We ran r2SCAN with spin–orbit coupling on S (elemental sulfur) (P3221, trigonal) and found that its valence-band spin splitting Δ_v is 52 meV and its spin-orbit-induced spin splitting in the conduction band is 1 meV.
When RuTiCl6 (P31m, trigonal) is calculated with r2SCAN with spin–orbit coupling, the valence-band spin splitting Δ_v is 2 meV and the spin-orbit-induced spin splitting in the conduction band is 0.00 meV.
When PaIBr6 (C2/m, monoclinic) is calculated with r2SCAN with spin–orbit coupling, the valence-band spin splitting Δ_v is 0.00 meV, the valence-band linear Rashba/Dresselhaus spin-splitting coefficient is 0.00 eV Å, the spin-orbit-induced spin splitting in the conduction band is 0.00 meV and the spin-splitting coefficient α for conduction electrons is 0.00 eV Å.
We ran r2SCAN with spin–orbit coupling on C7H11N3O3 (P-1, triclinic) and found that its valence-band spin splitting Δ_v is 0.00 meV, its valence-band linear Rashba/Dresselhaus spin-splitting coefficient is 0.00 eV Å, its spin-orbit-induced spin splitting in the conduction band is 0.00 meV and its spin-splitting coefficient α for conduction electrons is 0.00 eV Å.
We ran r2SCAN with spin–orbit coupling on C10H28Cl4N4O4 (P-1, triclinic) and found that its valence-band spin splitting Δ_v is 0.00 meV, its valence-band linear Rashba/Dresselhaus spin-splitting coefficient is 0.00 eV Å, its spin-orbit-induced spin splitting in the conduction band is 0.00 meV and its spin-splitting coefficient α for conduction electrons is 0.00 eV Å.
When ScAgRa2O4 (P4/mmm, tetragonal) is calculated with r2SCAN with spin–orbit coupling, the valence-band spin splitting Δ_v is 0.00 meV, the valence-band linear Rashba/Dresselhaus spin-splitting coefficient is 0.00 eV Å, the spin-orbit-induced spin splitting in the conduction band is 0.00 meV and the spin-splitting coefficient α for conduction electrons is 0.00 eV Å.
When LaAgW2O8 (silver lanthanum double tungstate) (C2/m, monoclinic) is calculated with r2SCAN with spin–orbit coupling, the valence-band spin splitting Δ_v is 0.00 meV, the valence-band linear Rashba/Dresselhaus spin-splitting coefficient is 0.00 eV Å, the spin-orbit-induced spin splitting in the conduction band is 0.00 meV and the spin-splitting coefficient α for conduction electrons is 0.00 eV Å.
We ran r2SCAN with spin–orbit coupling on RbSO2Br (Pmmn, orthorhombic) and found that its valence-band spin splitting Δ_v is 0.00 meV, its valence-band linear Rashba/Dresselhaus spin-splitting coefficient is 0.00 eV Å, its spin-orbit-induced spin splitting in the conduction band is 0.00 meV and its spin-splitting coefficient α for conduction electrons is 0.00 eV Å.
When PaAcCa2P4 (P2/m, monoclinic) is calculated with r2SCAN with spin–orbit coupling, the valence-band spin splitting Δ_v is 0.00 meV, the valence-band linear Rashba/Dresselhaus spin-splitting coefficient is 0.00 eV Å, the spin-orbit-induced spin splitting in the conduction band is 0.00 meV and the spin-splitting coefficient α for conduction electrons is 0.00 eV Å.
When Ti3ZrCa4Ge4O20 (P-1, triclinic) is calculated with r2SCAN with spin–orbit coupling, the valence-band spin splitting Δ_v is 0.00 meV, the valence-band linear Rashba/Dresselhaus spin-splitting coefficient is 0.00 eV Å, the spin-orbit-induced spin splitting in the conduction band is 0.00 meV and the spin-splitting coefficient α for conduction electrons is 0.00 eV Å.
We ran r2SCAN with spin–orbit coupling on H2S·2HF (P1, triclinic) and found that its valence-band spin splitting Δ_v is 0.00 meV and its spin-orbit-induced spin splitting in the conduction band is 0.00 meV.
We ran r2SCAN with spin–orbit coupling on melilite-type MgBa2Ge2O7 and found that its valence-band spin splitting Δ_v is 11 meV and its spin-orbit-induced spin splitting in the conduction band is 0.00 meV.
We ran r2SCAN with spin–orbit coupling on Na5SiP3 (P21/c, monoclinic) and found that its valence-band spin splitting Δ_v is 0.00 meV, its valence-band linear Rashba/Dresselhaus spin-splitting coefficient is 0.00 eV Å, its spin-orbit-induced spin splitting in the conduction band is 0.00 meV and its spin-splitting coefficient α for conduction electrons is 0.00 eV Å.
When C8H8N2Br2 (C2/m, monoclinic) is calculated with r2SCAN with spin–orbit coupling, the valence-band spin splitting Δ_v is 0.00 meV, the valence-band linear Rashba/Dresselhaus spin-splitting coefficient is 0.00 eV Å, the spin-orbit-induced spin splitting in the conduction band is 0.00 meV and the spin-splitting coefficient α for conduction electrons is 0.00 eV Å.
When SrB2Cl8 (C2/c, monoclinic) is calculated with r2SCAN with spin–orbit coupling, the valence-band spin splitting Δ_v is 0.00 meV, the valence-band linear Rashba/Dresselhaus spin-splitting coefficient is 0.00 eV Å, the spin-orbit-induced spin splitting in the conduction band is 0.00 meV and the spin-splitting coefficient α for conduction electrons is 0.00 eV Å.
We ran r2SCAN with spin–orbit coupling on HfY3Li3S8 (R-3m, rhombohedral) and found that its valence-band spin splitting Δ_v is 0.00 meV, its valence-band linear Rashba/Dresselhaus spin-splitting coefficient is 0.00 eV Å, its spin-orbit-induced spin splitting in the conduction band is 0.00 meV and its spin-splitting coefficient α for conduction electrons is 0.00 eV Å.
We ran r2SCAN with spin–orbit coupling on CuRb2BrF6 (I4/mmm, tetragonal) and found that its valence-band spin splitting Δ_v is 0.00 meV, its valence-band linear Rashba/Dresselhaus spin-splitting coefficient is 0.00 eV Å, its spin-orbit-induced spin splitting in the conduction band is 0.00 meV and its spin-splitting coefficient α for conduction electrons is 0.00 eV Å.
When SnSr2Cs3Br9 (P-3m1, trigonal) is calculated with r2SCAN with spin–orbit coupling, the valence-band spin splitting Δ_v is 0.00 meV, the valence-band linear Rashba/Dresselhaus spin-splitting coefficient is 0.00 eV Å, the spin-orbit-induced spin splitting in the conduction band is 0.00 meV and the spin-splitting coefficient α for conduction electrons is 0.00 eV Å.
When Ti2La2O5Se2 (C2/m, monoclinic) is calculated with r2SCAN with spin–orbit coupling, the valence-band spin splitting Δ_v is 0.00 meV, the valence-band linear Rashba/Dresselhaus spin-splitting coefficient is 0.00 eV Å, the spin-orbit-induced spin splitting in the conduction band is 0.00 meV and the spin-splitting coefficient α for conduction electrons is 0.00 eV Å.
When Ba2PdUO6 (C2/m) is calculated with r2SCAN with spin–orbit coupling, the valence-band spin splitting Δ_v is 0.00 meV, the valence-band linear Rashba/Dresselhaus spin-splitting coefficient is 0.00 eV Å, the spin-orbit-induced spin splitting in the conduction band is 0.00 meV and the spin-splitting coefficient α for conduction electrons is 0.00 eV Å.
We ran r2SCAN with spin–orbit coupling on AgBa2Sb (Fm-3m, cubic) and found that its valence-band spin splitting Δ_v is 0.00 meV, its valence-band linear Rashba/Dresselhaus spin-splitting coefficient is 0.00 eV Å, its spin-orbit-induced spin splitting in the conduction band is 0.00 meV and its spin-splitting coefficient α for conduction electrons is 0.00 eV Å.
When C3H6N8O3 (P21/c) is calculated with r2SCAN with spin–orbit coupling, the valence-band spin splitting Δ_v is 0.00 meV, the valence-band linear Rashba/Dresselhaus spin-splitting coefficient is 0.00 eV Å, the spin-orbit-induced spin splitting in the conduction band is 0.00 meV and the spin-splitting coefficient α for conduction electrons is 0.00 eV Å.
We ran r2SCAN with spin–orbit coupling on BiYRb2Te4 (P2/m, monoclinic) and found that its valence-band spin splitting Δ_v is 0.00 meV, its valence-band linear Rashba/Dresselhaus spin-splitting coefficient is 0.00 eV Å, its spin-orbit-induced spin splitting in the conduction band is 0.00 meV and its spin-splitting coefficient α for conduction electrons is 0.00 eV Å.
We ran r2SCAN with spin–orbit coupling on YBaBSe4 (P21/m, monoclinic) and found that its valence-band spin splitting Δ_v is 0.00 meV, its valence-band linear Rashba/Dresselhaus spin-splitting coefficient is 0.00 eV Å, its spin-orbit-induced spin splitting in the conduction band is 0.00 meV and its spin-splitting coefficient α for conduction electrons is 0.00 eV Å.